TiNbCoSi2 (space group I-4m2) / HSE / total magnetic moment per atom: 0.52 Bohr magnetons per atom
Cd5HgTe6 (space group P31m) / GGA-PBEsol / directionally averaged hole effective mass (harmonic mean): 0.122 m0 / Hill shear modulus: 13.69 GPa / isotropic Young's modulus in the Voigt–Reuss–Hill (VRH) scheme: 36.96 GPa / elastic stiffness constant C11: 60.48 GPa / elastic stiffness constant C12: 34.28 GPa
AsBa₂F₂SbZn₂ (space group P4mm), ε = -1.5% along [100], all other strain components zero / PET-MAD-S 1.6 (machine-learned potential) / elastic strain energy: 1.631 meV atom⁻¹ / uniaxial tensile stress (negative in compression): -1.553 GPa
BaGaPdSr (space group R3m), under 2 GPa / r²SCAN+rVV10 / near-Fermi-level density of states (DOS, window half-width ≈ 0.2 eV): 1.028 states/eV per atom / mean magnitude of the group velocity on the Fermi surface: 3.113 10⁵ m/s
MgNiO₂ (space group Pmmm), ε_[001] = -1.5%, uniaxial / AM05 / volume per atom: 8.9 A^3/atom
CoPd₅ (space group P6̄2m) / HSEsol / volume per atom: 14.1 A^3/atom
CsLi₂Sb (space group R3̄m) / GGA-PBEsol / Debye temperature from elastic wave velocities: 192.8 K
ordered NaIn₀.₅Ga₀.₅Se₂ (space group I4̄) / WC / directionally averaged hole effective mass (harmonic mean): 0.471 m0
Nb2ZnC (space group P63/mmc) / MS0 / near-Fermi-level density of states (DOS, window half-width ≈ 0.2 eV): 0.344 states/eV per atom
AgCdY₂ (space group P4/mmm) / WC / lowest zone-center optical phonon frequency (negative if imaginary): 88.91 1/cm
ordered PbSbO₂Br₀.₅Cl₀.₅ (space group Amm2) / sX-LDA / calculated smallest direct gap: 2.529 eV
CuTa₂W₂ (space group C2/m) / HSE / lowest zone-center optical phonon frequency (negative if imaginary): 72.42 1/cm
PPtRu (space group F4̄3m) / r²SCAN+SOC / near-Fermi-level density of states (DOS, window half-width ≈ 0.2 eV): 0.334 states/eV per atom / mean magnitude of the group velocity on the Fermi surface: 8.559 10⁵ m/s
ordered Cd₀.₂₅Mg₀.₇₅Se₀.₂₅Te₀.₇₅ (space group Amm2) / mBEEF / volume per atom: 32.4 A^3/atom
YTiPtPd (space group F-43m) / GGA-PBEsol / volume per atom: 18.0 A^3/atom
Br₆SbTl (space group C2/m) / GGA-PBEsol / mean radius of the first coordination shell around the bromine site: 2.586 Å
ordered KVBr₂.₅Cl₀.₅ (space group Amm2) / HSE (remark: not the ground state) / crystallographic density D_x: 3.364 g/cm3 / mean nearest-neighbour (NN) spacing: 2.795 Å / unit-cell parameter a: 6.457 Å / b lattice parameter: 7.415 Å / lattice parameter c: 12.68 Å / mean distance d_avg of the 12 nearest atoms from the K site: 3.795 Å
CdPb₂S₃ (space group Immm) / HSE / formation energy from the elements: -0.58 eV per atom
Ru₂VZn (space group P4/mmm), under 8 GPa / HSE / lowest zone-center optical phonon frequency (negative if imaginary): 117.1 1/cm
CuLaO₂ (space group P6₃/mmc), -0.5% biaxial strain parallel to (0001) / GGA-PBEsol / elastic strain energy: 0.648 meV atom⁻¹ / mean in-plane normal stress in the tension-positive convention: -0.880 GPa
AlBaInTe₄ (space group P4/nbm) / TASK / electron effective mass m*: 0.25 m0
Ga₂Ru (space group Fddd) / PET-OMAD-S (machine-learned potential) (remark: without LO-TO splitting) / highest phonon wavenumber at q = 0 (without LO–TO splitting): 280 1/cm
GeSi3O8 (space group P-4) / AM05 / volume per atom: 15.7 A^3/atom
NiPd₂Ta (space group P4/mmm) / vdW-DF2 (remark: without LO-TO splitting) / highest phonon wavenumber at q = 0 (without LO–TO splitting): 190 1/cm
AuCsHgTe₂ (space group Cmme) / MACE-MPA-0 (machine-learned potential) / bulk modulus: 15 GPa
Cs₂F₅Mo (space group P4/mmm) / HLE17 (remark: not the ground state) / total magnetic moment per atom: 0.38 Bohr magnetons per atom
MgRh₂W (space group P4/mmm), +4.5% equibiaxial strain in (100), other strain components zero / HSE / lowest zone-center optical phonon frequency (negative if imaginary): 106.1 1/cm
Ga₃La₄Ni (space group Pmm2) / r²SCAN+rVV10 / near-Fermi-level density of states (DOS, window half-width ≈ 0.2 eV): 0.859 states/eV per atom
stannane (space group C2/c), under 8 GPa / rVV10 (remark: without LO-TO splitting) / highest phonon wavenumber at q = 0 (without LO–TO splitting): 1932 1/cm
GaAlN2 (space group R3m), +1% biaxial strain in the (0001) plane / HLE17 / calculated smallest direct gap: 3.115 eV
La3Tl2Ga (space group P-3m1) / HSE03 / volume per atom: 30.1 A^3/atom
AgNiY (space group Imma) / LDA (VWN) / near-Fermi-level density of states (DOS, window half-width ≈ 0.2 eV): 0.681 states/eV per atom